With r2SCAN+rVV10, we obtain for the reaction NH2(surface) + HF(g) → F(surface) + NH3(g) on rearranged form of α-cristobalite SiO2(101) with NH2, after replacing 3.7 NH2 per nm² by F (1.63 nm² cell) (remark: not checked against measurements; the surface is metastable, as it has a lower form) a coverage-averaged reaction energy, 0 → this coverage of -0.83 eV and an average ΔE of reaction over the coverage range from 2.5 per nm² to the present coverage of -0.81 eV.
Calculations on O diffusion away from the bulk at the Sc-terminated ScSi(010) surface (axes c < a < b, the most weakly bound atom of an adsorbed layer of 5.2 O atoms/nm² (3 per cell), with the others left on the surface, from its most stable site up to 2.15 Å deep to that on the surface) with rev-vdW-DF2 (remark: not checked against measurements) yield an overall activation barrier Ea (not ZPE-corrected) of 0.58 eV, a ΔZPE‡ of -0.05 eV and a ν0(300 °C) of 1.1e+13 s⁻¹.
Calculations on the aqueous cleavage of the Ge-N bond of GeF3-NHGe(OH)3 (a cluster model of the oxidised surface of a nitride of Ge) by H2O2 (keeping its O-O bond) (3 further explicit waters, etchant at 1 mol/L, associative path) with ωB97M-V/SMD//B3LYP-D4 (remark: this method missed its lab check; rough, as its top isn't a saddle) yield a ΔG‡ component at 25 °C from the electronic energy in vacuum of 77.6 kJ/mol, a continuum solvation contribution to the Gibbs energy of activation at 25 °C of -9.2 kJ/mol, a ZPE part of the Gibbs barrier (25 °C) of -12.8 kJ/mol, a finite-temperature enthalpy correction to the Gibbs free energy barrier (without ZPVE) at 25 °C of 2.2 kJ/mol and a −TΔS contribution to ΔG‡ at 25 °C of -4.9 kJ/mol.
Calculations on 4H-SiC (P63mc) doped with 3.8×10²⁰ cm⁻³ Bi (0.781% of the C sublattice) (uncharged dopants in a regular array, each on a hexagonal site next to 4 silicon atoms, r2SCAN lattice as before doping, 3m symmetry at the dopant, SOC ignored) with TASK on r2SCAN geometries (remark: not checked against measurements; another form is close in energy, and other methods may prefer it; its carriers are neither clearly free nor bound) yield a calculated band-centre energy of the second-lowest minority-spin gap-state band, referenced to the VBM of 0.54 eV, a calculated minimum of the second-lowest minority-spin dopant-induced band in the gap relative to the valence band maximum of 0.37 eV, a calculated E_max of the second-lowest minority-spin gap-state band above the VB edge of 0.66 eV, an occupation of the second-lowest minority-spin in-gap impurity band of 100 %, an on-site Bi weight of the second-lowest spin-minority impurity band within the band gap of 28 % and a neighbor-atom character around Bi of the second-lowest in-gap impurity band in the minority-spin channel of 12 %.
With HSE06, we obtain for the Sn(In)-Vac(In) complex in c-In2O3 (6-fold O-coordinated In site (mean distance 2.18 Å) and 6-fold O-coordinated In site (mean distance 2.19 Å), total magnetic moment 1 μB for q = +1 and 0 μB for q = 0) (remark: one charge is never the lowest (negative U); a lower electronic state was found; the host also self-traps holes; from an extrapolated curve; such barriers missed their lab check, and real ones can be far lower) a classical thermal barrier for hole capture from the 1D configuration-coordinate model, starting charge state 0 of 0.05 eV.
With rev-vdW-DF2, we obtain for Ir(CH2CHCH2) on Si-terminated IrSi(011) (cell axes b < a < c) pre-covered with 15.3 Si/nm² (A = 1.57 nm²) (remark: this method missed its lab check on clean surfaces; the surface itself rearranges; an adsorbed state may be short-lived; the layer is metastable) a formation energy relative to Ir(s), CH4(g) and H2(g) of 0.39 eV and an adsorption energy relative to that on the clean surface (positive = destabilized) of -1.96 eV.
With harmonic transition-state theory on optB88-vdW//rev-vdW-DF2, we obtain for the reaction cyclo[CH2CH2CH2CHCH]* → cyclo[CH2CH2CHCHCH]* + H* on Hf/N-terminated HfN(100) (remark: the same calculation in rev-vdW-DF2 missed its lab check on barriers) a 200 °C forward rate constant, log10(k/s⁻¹) of 5.7, a 300 °C forward rate constant, log10(k/s⁻¹) of 7.0, a 400 °C forward rate constant, log10(k/s⁻¹) of 7.9, a log10(k_rev/s⁻¹) at 300 °C, per site at unit coverages of 3.6 and a log10 of the reactive sticking probability at 300 °C of 0.0.
With r2SCAN, we obtain for an O atom (bonded to 2 In and 2 Zn at 1.90 to 2.18 Å) in In-Ga-Zn oxide (amorphous, 5:1:3 metal atomic ratio) (quenched sample no. 6, free of defects) (remark: such values missed their lab check; a learned potential made the glass) an oxygen-17 quadrupolar coupling C_Q of 1.19 MHz and a quadrupolar asymmetry of 0.62.
Calculations on gaseous Cu(thd)2 (name: bis(2,2,6,6-tetramethyl-3,5-heptanedionato)copper) with ωB97M-V//ωB97X-D3(BJ) yield an energy change of the anion on relaxation from the neutral geometry of -0.81 eV.
With r2SCAN, we obtain for interstitial Ag (Ag(i)) diffusion in cubic Mo3Si (space group Pm-3n) a silver Bader net charge in the minimum-energy state of -0.74 e, a magnetic moment of Ag in the lowest-energy state of 0 μ_B, a defect-induced volume change upon relaxation, lowest-energy state of 25.4 Å3, a minimum Ag-Si distance in the ground state of 2.38 Å and a minimum Ag-Mo distance in the ground state of 2.74 Å.
Calculations on an O atom (bonded to 4 Zn; 3.52 Å from the defect) at an O vacancy (charge +2; the missing O was bonded to 1 In and 3 Zn; nearest metals In at 1.9 Å, Zn at 2.2 Å, Zn at 2.6 Å, Zn at 3.0 Å and Zn at 3.3 Å) in a-InZnO (In:Zn = 1:1) with r2SCAN (remark: not checked against measurements; a learned potential made the glass; includes a lasting rearrangement of the glass; without the cell's charged background, about 0.2 eV higher per unit of positive charge; with the core hole its sign may differ) yield an O 1s BE shift (initial state only) vs. mean O BE of the defect-free film of 0.09 eV and an initial-state O 1s core-level shift (CLS) from the same atom's binding energy in the pristine structure of 0.16 eV.
With RPBE//rev-vdW-DF2, we obtain for the reaction Ni(CH2CHCH2)Cp(g) + 3 CH3CH2OH(g) → Ni(s) + 8/3 CH3CHCH2(g) + 3 CH3CHO(g) (remark: this method missed its lab check, putting depositions too far uphill) a ΔEel for the reaction of -0.21 eV, a free energy of reaction, ΔGr, at 200 °C and a partial pressure of 1 bar for each gas of -2.07 eV, a free energy of reaction, ΔGr, at 300 °C and a partial pressure of 1 bar for each gas of -2.40 eV and a free energy of reaction, ΔGr, at 400 °C and a partial pressure of 1 bar for each gas of -2.73 eV.
With HSE06 ΔSCF on r2SCAN geometries, we obtain for a Zn atom (with a share of the trapped electrons; neighbours O at 2.03 and 2.06 Å; H at 1.72 Å; nearest metal Zn at 2.42 Å; 1.52 Å from the defect) at an O vacancy with one H 2.4 Å away (charge -1; as H on metal; the missing O was bonded to 1 In, 1 Ga and 2 Zn; the metals nearest to the vacant site are Zn at 1.5 Å, Zn at 1.6 Å, In at 2.0 Å, Ga at 3.0 Å and Ga at 3.6 Å) in In-Ga-Zn oxide (amorphous, 1:1:2 metal atomic ratio) (remark: not checked against measurements; a learned potential made the glass; it may ionize in a larger cell; metals trap two of the electrons, and in HSE06 such forms are almost never as stable as charge +1; includes a lasting rearrangement of the glass; without the cell's charged background, about 0.2 eV higher per unit of positive charge) a core-electron binding energy shift ΔCEBE of Zn 2p from the Zn mean in the defect-free film of -0.03 eV.
With TASK on r2SCAN geometries, we obtain for bulk ZnO (P63mc) in which rhenium occupies 2.78% of the zinc positions (impurity density 1.2×10²¹ cm⁻³) (dopants neutral and periodically arranged, cell fixed at undoped r2SCAN, Wyckoff site symmetry 1, no SOC) (remark: not checked against measurements; another form is close in energy, and other methods may prefer it) a calculated HOMO–LUMO gap of the doped supercell over the sampled k-points of 0.843 eV.
Calculations on Si on C's site next to interstitial O in 4H-SiC (space group P63mc) (4H polytype, charge -2, on the C site with 4 Si at 1.88 to 1.90 Å, atom: C with 4 Si at 1.80 to 1.95 Å and 1 O at 2.33 Å, 2.3 Å from the defect) with HSE06 ΔSCF on r2SCAN geometries (remark: such values missed their lab check) yield a C 1s BE shift referenced to the same crystallographic site in the pristine host of -1.53 eV and a C 1s core-level binding energy shift relative to the average over C sites in the perfect crystal of -1.50 eV.
Calculations on an O atom (of a hydroxyl; neighbours Ga at 1.87 Å (which has 4 O), Zn at 2.02 Å (4 O); H at 0.970 Å; 0.97 Å from the defect) at interstitial H (charge +1; as a hydroxyl; nearest metals Ga at 2.5 Å, Zn at 2.5 Å, Zn at 2.6 Å, In at 2.8 Å and Ga at 3.0 Å) in In-Ga-Zn oxide (amorphous, 1:2:1 metal atomic ratio) (spectrum broadened by 1 eV, photon energies calibrated using the experimental ZnO peak) with r2SCAN with half a core hole (remark: such values missed their lab check; a learned potential made the glass) yield an O K-edge onset energy (σ = 0.25 Mb) of 534.51 eV, an O K-edge XAS centroid (528–548 eV) of 540.41 eV and an O K-edge XAS peak position (only peak) of 539.5 eV.
Calculations on a Ni(La) center in hexagonal La2O3 (total spin moment of 2 μB in the -1 charge state and 1 μB in the -2 charge state, with a metastable structure in the -1 charge state) with r2SCAN (remark: it has rearranged away from the named sites; such values missed their lab check) yield an emission bandwidth at 0 K for electron capture by a center of charge -1 of 0.44 eV.
Calculations on Si–As bond breaking in the As-doped Si model cluster SiF3–AsH2 by OH⁻ in water (3 extra explicit H2O, [etchant] = 1 M, associative pathway) with ωB97M-V/C-PCM//B3LYP-D4 (remark: this method missed its lab check; no saddle was found, so a constrained structure stands in for it) yield a relative Gibbs energy of TS1 (Si-O bond forming and H transfer, 25 °C, separated reactants taken as zero) of 47.7 kJ/mol.
With LDA on PBEsol geometries, we obtain for a random distribution of interstitial oxygen in orthorhombic Co2Si (space group Pnma) (concentration of 6.2 per 100 lattice sites, magnetic moments initialized parallel) (remark: any ferromagnetism of this host is weak, and may not be real) an average magnitude of the atomic magnetic moments of 0.26 μ_B and a largest absolute magnetic moment on any atom of 0.83 μ_B.
With PBEsol, we obtain for diffusion of Ta-site Au via Ta vacancies in theta-TaN (space group P-6m2) (path: the lowest for long-range travel within one plane) (remark: a rival form or path lies close; not checked against measurements) a migration volume (positive if pressure raises the barrier) of 1.0 Å3, a dE_m/dε for in-plane biaxial strain, (001) plane (ε > 0 in tension) of -103 meV/%, a minimum strain derivative of the migration barrier over orientations, uniaxial stress along [100] (tensile strain positive) of -101 meV/% and an upper limit over orientations of the slope of hopping barrier versus tensile strain, uniaxial loading along [100] of 87 meV/%.
Calculations on the Mg(Ga)-Zn(Ga) complex in β-Ga2O3 (charge -1, spin 1/2, on the Ga site with 4 O at a mean 1.84 Å and the Ga site with 6 O at a mean 2.00 Å, about C1 symmetry, nucleus: Zn with 4 O at 1.89 to 1.99 Å, part of the defect, 1.99 Å from the atom with the most spin) with PBEsol on HSE06 geometries yield an eQV_zz/h (⁶⁷Zn) of 20.6 MHz and a spin-up minus spin-down electron count in the atom's Voronoi cell of 0.020 electrons.
Calculations on the gas-phase formation of Al(C2H5)F2 and C2H6 from Al(C2H5)2F and HF by protonolysis with ωB97X-D3(BJ) yield an entropy of reaction at 298 K and 1 bar of 1.6 J/(mol K) and a ΣZPE(products) − ΣZPE(reactants) of 9.6 kJ/mol.
Calculations on gaseous [GaI3]2 (name: gallium triiodide dimer) with binary-encounter-Bethe (BEB) theory on G0W0 levels//ωB97X-D3(BJ) (remark: this method missed its lab check) yield a peak total electron-impact ionisation cross-section of 38.0 Å².
Calculations on a Ga atom (bonded to 2 O at 1.78 to 1.95 Å and 2 N at 1.92 to 1.93 Å; 2.0 Å from the defect's centre; 0.7 Å into the GaN from the interface at the Ga face (0001) of GaN) at an N vacancy (charge -1; 1.3 Å into the GaN from the interface at the Ga face (0001) of GaN) in a stack of polar-oriented GaN with SiO2 overlayers with r2SCAN ΔSCF on HSE06 geometries (remark: atoms' shifts narrowly missed their lab check; one small model of the interface; atoms move off their sites) yield a Ga 2p CLS vs. the mean BE in the defect-free GaN interior of -0.45 eV.
With r2SCAN with HSE06 band edges, we obtain for a Li(Al) center in tetragonal InAlP2 (space group P-4m2) (dopant-favourable growth limit, (Δμ_Li, Δμ_Al) = (-1.19, -1.38) eV with respect to the elements) (remark: not checked against measurements) an energy of formation for net charge -2 with the electron chemical potential at the VBM of 3.55 eV and a formation energy for EF in the middle of the band gap of 1.29 eV.
With HSE06 (partly with r2SCAN force constants) + T-matrix, we obtain for an O(P) center in zinc-blende BP (space group F-43m) (charge state -1, O relaxed off-center) (remark: not checked against measurements; from a small supercell, whose images affect the defect strongly) a lowest resonance frequency in phonon scattering from the phase shifts, including broad resonances of 5.0 THz.
Calculations on substitutional Tl on the Si site at the 30° Shockley partial dislocation in cubic Si (space group Fd-3m) (Burgers vector 1/6⟨112⟩, line along ⟨110⟩, glide plane (111), core structure: glide set, with its core atoms paired along the line, one defect per 15.4 Å of line) with HSE06 on r2SCAN geometries (remark: not checked against measurements) yield a ground-state charge of the core-segregated defect with EF at the middle of the band gap of -1 e, a lowest-formation-energy charge state in the bulk crystal, EF at midgap of -1 e, an ε(+1/0) − E_VBM,bulk at the core of 0.20 eV, an ε(0/-1) − E_VBM,bulk at the core of 0.47 eV and a Fermi level above the bulk VBM at which the defect in the bulk changes between charge states 0 and -1 of 0.20 eV.
With optB88-vdW//rev-vdW-DF2, we obtain for POF3* dissociation to PF3* + O* at the (111) surface of platinum (remark: the same calculation in rev-vdW-DF2 missed its lab check; the barrier may be too low, as DFT didn't follow the whole path) a forward activation barrier from the adsorbed reactant of 0.74 eV and a transition-state energy relative to the gas-phase reactant of 0.36 eV.
With transition-state theory on PBE0-D3(BJ) on r2SCAN+rVV10 geometries, we obtain for one N2 molecule in WO3 in non-crystalline form (remark: not checked against measurements; a learned potential made the glass; its cells are open ones, with large voids; uncertain by an order of magnitude or more; a real film may be far more permeable; in some cells the gas only turns or shifts at the saddle, or a lower path may be missing, or the top is approximate, as no saddle converged, or what the saddle joins is unconfirmed, or the barrier is only a lower bound for its path) a log10 of the permeability coefficient in mol/(m·s·Pa) at infinite dilution and 25 °C, median over 3 simulation cells of -10.4, a log10 of the permeability coefficient in mol/(m·s·Pa) at infinite dilution and 200 °C, median over 3 simulation cells of -11.3 and a log10 of the permeability coefficient in mol/(m·s·Pa) at infinite dilution and 400 °C, median over 3 simulation cells of -11.6.
Calculations on Ru/Si-terminated CsCl-type RuSi(110) slab with O in a subsurface interstitial position (weakest-bound O at 9.6 atoms/nm² (7/cell), most stable site at 2.15–4.3 Å depth, others still adsorbed) with RPBE on rescaled rev-vdW-DF2 geometries (remark: the same calculation in rev-vdW-DF2 missed its lab check on pure metals; the layer reconstructs the surface, and other reconstructions may be lower; a whole plane shifted sideways, so it may depend on the slab's size; reference state: metastable, as a structure with another adatom moved lies lower) yield an energy relative to the adsorbed state O* of 2.91 eV.
Calculations on a Sn(Al) center in tetragonal Ru2Al3 (space group I4/mmm) (most favorable crystallographically distinct site) with r2SCAN yield a q_Bader(Sn) of 0.51 e, a Sn magnetic moment of 0 μ_B, a relaxation volume ΔV_rel of 6.5 Å3, a d_min(Sn-Ru) of 2.68 Å and a d_min(Sn-Al) of 2.84 Å.
Calculations on Nb diffusion along the coincidence interface of Mo(110) with Ti-terminated TiN(111) (14:13 surface unit cells, twist angle 0.8°, in-plane strain in TiN of 0.2% and -2.7%) with r2SCAN (remark: this method missed its lab check; an idealized interface) yield a diffusion activation energy along [-111], including any defect formation of 4.27 eV, a diffusion activation energy along [1-12], including any defect formation of 4.27 eV, a minimum activation energy over directions, referenced to bulk diffusion of -0.17 eV and an activation enthalpy of s·δ·Dgb relative to volume diffusion, lowest-energy direction of -0.10 eV.